Task: estimate the HSE06 (partly with r2SCAN force constants) + T-matrix and Boltzmann transport result for an In substitutional on Al in corundum (alumina) (charge state -2, off-center In, free-carrier scattering neglected, defect concentration 1×10²⁰ cm⁻³) (remark: the same calculation in r2SCAN missed its lab check on dopants that give free carriers).
Answer: mean phonon-defect scattering rate from the mass change alone (2 THz) 1.1 ns⁻¹, mean phonon-defect scattering rate from the mass change alone (3 THz) 9.2 ns⁻¹, mean phonon-defect scattering rate from the mass change alone (4 THz) 82 ns⁻¹, mean phonon-defect scattering rate from the mass change alone (6 THz) 150 ns⁻¹, mean phonon-defect scattering rate from the mass change alone (8 THz) 76 ns⁻¹ and mean phonon-defect scattering rate from the mass change alone (12 THz) 41 ns⁻¹

Q: What does PBEsol (partly with r2SCAN force constants) + T-matrix and Boltzmann transport give for Nb on Ga's site in beta-Ga2O3 (space group C2/m) (octahedral Ga site, charge +2, no free-carrier scattering, 1e20 defects/cm³) (remark: the same calculation in r2SCAN missed its lab check on dopants that give free carriers; the longest shear waves are probably too slow)?
A: The mean phonon-defect scattering rate from the mass change alone (1 THz) is 0.011 ns⁻¹.

Q: What does r2SCAN + T-matrix and Boltzmann transport give for a Mg substitutional on In in indium gallium zinc oxide (ZnInGaO$_{4}$) (space group R3m, #160) (modeled as ordered, q = +1 defects at 1E20/cm³, no phonon scattering by electrons or holes) (remark: this method missed its lab check on dopants that give free carriers; the real, disordered material conducts heat much less well)?
A: The mean phonon-defect scattering rate from the mass change alone (0.5 THz) is 0.0093 ns⁻¹, the mean phonon-defect scattering rate from the mass change alone (1 THz) is 0.13 ns⁻¹, the mean phonon-defect scattering rate from the mass change alone (1.5 THz) is 0.67 ns⁻¹, the mean phonon-defect scattering rate from the mass change alone (2 THz) is 1.5 ns⁻¹, the mean phonon-defect scattering rate from the mass change alone (3 THz) is 12 ns⁻¹ and the mean phonon-defect scattering rate from the mass change alone (4 THz) is 26 ns⁻¹.

Q: What does PBEsol (partly with r2SCAN force constants) + T-matrix and Boltzmann transport give for Cl on N's site in BN (space group F-43m) (charge +1, 1 unpaired electron, no free-carrier scattering, 1e20 defects/cm³) (remark: the same calculation in r2SCAN missed its lab check on dopants that give free carriers; leaves out scattering by the defect's spin or reorientation; rough, as a distortion around the defect is nearly unstable; rough, as it relaxed to another structure than r2SCAN's; that move may be an artifact of one k-point)?
A: The mean phonon-defect scattering rate from the mass change alone (3 THz) is 0.073 ns⁻¹, the mean phonon-defect scattering rate from the mass change alone (4 THz) is 0.25 ns⁻¹, the mean phonon-defect scattering rate from the mass change alone (6 THz) is 1.6 ns⁻¹, the mean phonon-defect scattering rate from the mass change alone (8 THz) is 7.8 ns⁻¹, the mean phonon-defect scattering rate from the mass change alone (12 THz) is 110 ns⁻¹ and the mean phonon-defect scattering rate from the mass change alone (16 THz) is 77 ns⁻¹.

Task: estimate the HSE06 (partly with r2SCAN force constants) + T-matrix and Boltzmann transport result for Ca on C's site in 3C-SiC (space group F-43m) (charge +3, 1 unpaired electron, Ca relaxed off the site, no free-carrier scattering, 1e20 defects/cm³) (remark: the same calculation in r2SCAN missed its lab check on dopants that give free carriers; leaves out scattering by the defect's spin or reorientation; from a small supercell, whose images affect the defect strongly).
Answer: mean phonon-defect scattering rate from the mass change alone (2 THz) 0.069 ns⁻¹, mean phonon-defect scattering rate from the mass change alone (3 THz) 0.40 ns⁻¹, mean phonon-defect scattering rate from the mass change alone (4 THz) 1.5 ns⁻¹, mean phonon-defect scattering rate from the mass change alone (6 THz) 15 ns⁻¹, mean phonon-defect scattering rate from the mass change alone (8 THz) 65 ns⁻¹ and mean phonon-defect scattering rate from the mass change alone (12 THz) 28 ns⁻¹

Q: What does PBEsol (partly with r2SCAN force constants) + T-matrix and Boltzmann transport give for a Ga substitutional on Zn in zincite (zinc oxide) (net charge +1 per defect, number density 1 x 10^20/cm^3, scattering by free charge carriers excluded) (remark: the same calculation in r2SCAN missed its lab check on dopants that give free carriers)?
A: The mean phonon-defect scattering rate from the mass change alone (1.5 THz) is 0.0049 ns⁻¹, the mean phonon-defect scattering rate from the mass change alone (2 THz) is 0.019 ns⁻¹, the mean phonon-defect scattering rate from the mass change alone (3 THz) is 0.27 ns⁻¹ and the mean phonon-defect scattering rate from the mass change alone (4 THz) is 0.32 ns⁻¹.

Q: What does HSE06 (partly with r2SCAN force constants) + T-matrix and Boltzmann transport give for a Ta substitutional on In in zinc blende indium arsenide (space group F-43m, #216) (net charge +2 per defect, number density 1 x 10^20/cm^3, scattering by free charge carriers excluded) (remark: the same calculation in r2SCAN missed its lab check on dopants that give free carriers; the change in the bonds probably reaches beyond the atoms calculated; from a small supercell, whose images affect the defect strongly)?
A: The mean phonon-defect scattering rate from the mass change alone (0.5 THz) is 0.020 ns⁻¹, the mean phonon-defect scattering rate from the mass change alone (1 THz) is 0.76 ns⁻¹, the mean phonon-defect scattering rate from the mass change alone (1.5 THz) is 17 ns⁻¹ and the mean phonon-defect scattering rate from the mass change alone (2 THz) is 8.2 ns⁻¹.

Q: What does HSE06 (partly with r2SCAN force constants) + T-matrix and Boltzmann transport give for C on As's site in zinc-blende AlAs (space group F-43m) (charge -1, no free-carrier scattering, 1e20 defects/cm³) (remark: the same calculation in r2SCAN missed its lab check on dopants that give free carriers)?
A: The mean phonon-defect scattering rate from the mass change alone (0.5 THz) is 0.011 ns⁻¹, the mean phonon-defect scattering rate from the mass change alone (1 THz) is 0.17 ns⁻¹, the mean phonon-defect scattering rate from the mass change alone (1.5 THz) is 0.90 ns⁻¹, the mean phonon-defect scattering rate from the mass change alone (2 THz) is 3.0 ns⁻¹, the mean phonon-defect scattering rate from the mass change alone (3 THz) is 21 ns⁻¹ and the mean phonon-defect scattering rate from the mass change alone (4 THz) is 63 ns⁻¹.